DFT results

gas-phase ion-pair formation e⁻ + nHexNH2 → NH2CH2CH2CH2CH2⁺ (rearranged) + C2H5⁻ + e⁻, parent molecule: hexylamine by CCSD(T)//ωB97X-D3(BJ) (remark: not checked against measurements) -> thermochemical threshold energy at 0 K 9.15 eV
the gas-phase dissociative ionization e⁻ + NtBu → tBu⁺ + N + 2 e⁻, parent molecule: tert-butylnitrene by B2GP-PLYP-D3(BJ)//ωB97X-D3(BJ) (remark: not checked against measurements) -> thermochemical threshold energy at 0 K 9.68 eV
electron-induced loss of a singly charged oxygen cation from gas-phase TeO₂F leaving neutral TeOF and 2 free electrons by B2GP-PLYP-D3(BJ)//ωB97X-D3(BJ) (remark: not checked against measurements) -> thermochemical threshold energy at 0 K 16.04 eV
electron-impact ion-pair formation from gas-phase Si₂H₅(NiPr₂) yielding SiH₂(NiPr₂)⁺ and SiH₃⁻, parent molecule: (diisopropylamino)disilane by ωB97M-V//ωB97X-D3(BJ) (remark: not checked against measurements) -> thermochemical threshold energy at 0 K 7.64 eV
gas-phase dissociative electron attachment e⁻ + GaMeF2 → GaMeF + F⁻ by ωB97M-V//ωB97X-D3(BJ) (remark: not checked against measurements) -> thermochemical threshold energy at 0 K 2.12 eV
reaction Si(CF₃)Cl₃(g) + e⁻ → Si(CF₃)Cl₂⁺(g) + Cl(g) + 2e⁻ by CCSD(T)//ωB97X-D3(BJ) (remark: not checked against measurements) -> thermochemical threshold energy at 0 K 12.99 eV
NH₂⁻ formation from SeH(NH₂) by gas-phase DEA with loss of neutral SeH by B2GP-PLYP-D3(BJ)//ωB97X-D3(BJ) (remark: not checked against measurements) -> thermochemical threshold energy at 0 K 1.62 eV
the gas-phase dissociative ionization e⁻ + MoCl4(NCMe) → MoCl4⁺ + MeCN + 2 e⁻, NCMe: acetonitrile by ωB97M-V//ωB97X-D3(BJ) (remark: not checked against measurements) -> thermochemical threshold energy at 0 K 9.79 eV
NH₂⁻ formation from ReO(NH₂) by gas-phase DEA with loss of neutral ReO by B2GP-PLYP-D3(BJ)//ωB97X-D3(BJ) (remark: not checked against measurements; a ground state's spin is unsure; lacks the spin-orbit correction) -> thermochemical threshold energy at 0 K 3.63 eV
gas-phase dissociative electron attachment e⁻ + InH2(NHMe) → InH2 + NHMe⁻ by ωB97M-V//ωB97X-D3(BJ) (remark: not checked against measurements) -> thermochemical threshold energy at 0 K 2.57 eV
gas-phase ion-pair formation e⁻ + BMe(NH3) → B(NH3)⁺ + CH3⁻ + e⁻ by CCSD(T)//ωB97X-D3(BJ) (remark: not checked against measurements) -> thermochemical threshold energy at 0 K 9.42 eV
gas-phase CO⁺ formation via e⁻ + Co(SiCl₃)(CO)₂ → Co(SiCl₃)(CO) + CO⁺ + 2e⁻ by PBE0-D3(BJ)//ωB97X-D3(BJ) (remark: not checked against measurements; a ground state's spin is unsure) -> thermochemical threshold energy at 0 K 14.95 eV
the gas-phase dissociative electron attachment e⁻ + SiH2ClBr → SiH2Cl + Br⁻ by ωB97M-V//ωB97X-D3(BJ) (remark: not checked against measurements) -> thermochemical threshold energy at 0 K 0.73 eV
gas-phase ion-pair formation e⁻ + CuH(hfac) → Cu(hfac)⁺ + H⁻ + e⁻, hfac: hexafluoroacetylacetonato by r2SCAN-D4//ωB97X-D3(BJ) (remark: not checked against measurements) -> thermochemical threshold energy at 0 K 9.81 eV
electron-induced loss of a singly charged oxygen cation from gas-phase BOI leaving neutral BI and 2 free electrons by r2SCAN-D4//ωB97X-D3(BJ) (remark: not checked against measurements) -> thermochemical threshold energy at 0 K 22.32 eV
the gas-phase dissociative ionization e⁻ + IrH2F → IrH2⁺ + F + 2 e⁻ by ωB97M-V//ωB97X-D3(BJ) (remark: not checked against measurements) -> thermochemical threshold energy at 0 K 12.80 eV
gas-phase dissociative ionization e⁻ + TaO(OMe)2 → Ta(OMe)2 + O⁺ + 2 e⁻ by r2SCAN-D4//ωB97X-D3(BJ) (remark: not checked against measurements; a ground state's spin is unsure) -> thermochemical threshold energy at 0 K 21.63 eV
NH₂⁻ formation from GaCl(NH₂)₂ by gas-phase DEA with loss of neutral GaCl(NH₂) by PBE0-D3(BJ)//ωB97X-D3(BJ) (remark: not checked against measurements) -> thermochemical threshold energy at 0 K 3.09 eV
gas-phase DEA pathway of In(CF₃)₂ with In(CF₃)⁻ as the ionic fragment and CF₃ as the neutral fragment by r2SCAN-D4//ωB97X-D3(BJ) (remark: not checked against measurements) -> thermochemical threshold energy at 0 K 0.00 eV
gas-phase dissociative ionization e⁻ + BH2(NMe3) → BH2⁺ + NMe3 + 2 e⁻ by ωB97M-V//ωB97X-D3(BJ) (remark: not checked against measurements) -> thermochemical threshold energy at 0 K 9.81 eV
electron-induced heterolytic cleavage C₂F₅Br → C₂F₅⁺ + Br⁻ in the gas phase, parent molecule: bromopentafluoroethane by ωB97M-V//ωB97X-D3(BJ) (remark: not checked against measurements) -> thermochemical threshold energy at 0 K 8.80 eV
the gas-phase dissociative electron attachment e⁻ + TaEtCl3 → TaEtCl2⁻ + Cl by ωB97M-V//ωB97X-D3(BJ) (remark: not checked against measurements; a ground state's spin is unsure) -> thermochemical threshold energy at 0 K 3.57 eV
the gas-phase dissociative ionization e⁻ + CaH2 → CaH + H⁺ + 2 e⁻ by ωB97M-V//ωB97X-D3(BJ) (remark: not checked against measurements) -> thermochemical threshold energy at 0 K 16.13 eV
gas-phase dissociative ionization e⁻ + Ta(OMe)3 → Ta(OMe)2⁺ + OCH3 + 2 e⁻ by ωB97M-V//ωB97X-D3(BJ) (remark: not checked against measurements; a ground state's spin is unsure) -> thermochemical threshold energy at 0 K 11.40 eV